First-principles data

Na2SnGeBr6 (space group R3, No. 146); r2SCAN, of the electrons alone, at long wavelengths; optical birefringence 0.004; refractive index n 1.980
Cu4B4TeSe7 (space group P2, No. 3); HSE06, of the electrons alone, at long wavelengths; optical birefringence 0.038; refractive index n 2.823
Zr2TiO6 (space group P4_2/mnm, No. 136); HSE06, of the electrons alone, at long wavelengths; optical birefringence 0.134; refractive index n 2.198
CaGeN2 (space group I-42d, No. 122); r2SCAN, of the electrons alone, at long wavelengths; optical birefringence 0.071; refractive index n 2.281
Na6Cu3Ti2GeO12 (space group Pc, No. 7); HSE06, on the structure from r2SCAN+U, of the electrons alone, at long wavelengths; optical birefringence 0.087; refractive index n 1.783
KCd2AlTe4 (space group I-42m, No. 121); r2SCAN, of the electrons alone, at long wavelengths; optical birefringence 0.263; refractive index n 2.700
Hf2ZrGeO8 (space group I-42m, No. 121); r2SCAN, of the electrons alone, at long wavelengths; optical birefringence 0.072; refractive index n 2.147
NdTiSbO6 (space group P312); r2SCANh, of the electrons alone, at long wavelengths; optical birefringence 0.162; refractive index n 2.008
YAl7N8 (space group P3m1); r2SCAN, of the electrons alone, at long wavelengths; optical birefringence 0.008; refractive index n 2.148
HBO2 (space group C2); r2SCAN, of the electrons alone, at long wavelengths; optical birefringence 0.081; refractive index n 1.651; vs expt.: HBO2 (phase not stated): refractive index = 1.62 (at 589 nm)
Tl2BaO4 (space group P2_1/m, No. 11); r2SCANh, of the electrons alone, at long wavelengths; optical birefringence 0.163; refractive index n 2.156
Al3O3(PO4) (space group R3m); r2SCAN, of the electrons alone, at long wavelengths; optical birefringence 0.009; refractive index n 1.666
ScSbS3 (space group Pnma, No. 62); r2SCANh, of the electrons alone, at long wavelengths; optical birefringence 0.082; refractive index n 2.937
Rb2PtF6 (space group P-3m1, No. 164); r2SCAN0, of the electrons alone, at long wavelengths; optical birefringence 0.032; refractive index n 1.505; vs expt.: refractive index = 1.541 (single crystal, middle principal value)
CsCuZnTiS4 (space group P2, No. 3); HSEsol, of the electrons alone, at long wavelengths; optical birefringence 0.340; refractive index n 1.978
CuTaO3 (space group R-3c); r2SCANh, of the electrons alone, at long wavelengths; optical birefringence 0.045; refractive index n 2.582
Mo4SiO8 (space group F-43m, No. 216); r2SCANh, of the electrons alone, at long wavelengths; optical birefringence 0.000; refractive index n 2.462
AlTa2O6 (space group P42/mnm); HSE06, on the structure from r2SCAN, of the electrons alone, at long wavelengths; optical birefringence 0.819; refractive index n 2.428
CaMg5Ta2O2N6 (space group P1, No. 1); r2SCAN, of the electrons alone, at long wavelengths; optical birefringence 0.374; refractive index n 2.491
LaAlN2 (space group I-42d, No. 122); HSE06, of the electrons alone, at long wavelengths; optical birefringence 0.118; refractive index n 2.518
Na3PO4 (space group I-42m, No. 121); r2SCAN, of the electrons alone, at long wavelengths; optical birefringence 0.009; refractive index n 1.478; vs expt.: Na3PO4 (P-421c): refractive index = 1.508 (at 589 nm, greatest principal value)
diaspore (AlO(OH)) (space group Pnma); r2SCAN, of the electrons alone, at long wavelengths; optical birefringence 0.049; refractive index n 1.708; vs expt.: size of the birefringence = 0.048 (diaspore, at 589 nm, gamma minus alpha), refractive index = 1.75 (diaspore, at 589 nm)
Ga2TaNb3O12 (space group C2/m); r2SCAN, of the electrons alone, at long wavelengths; optical birefringence 0.584; refractive index n 2.647
cubic SrHfO3; r2SCANh, of the electrons alone, at long wavelengths; optical birefringence 0.000; refractive index n 1.974
Mg4MnTe4S (space group I-4, No. 82); HSE06, on the structure from r2SCAN+rVV10, of the electrons alone, at long wavelengths; optical birefringence 0.002; refractive index n 2.239
AgMgGaSe3 (space group Cm, No. 8); HSEsol, of the electrons alone, at long wavelengths; optical birefringence 0.040; refractive index n 2.450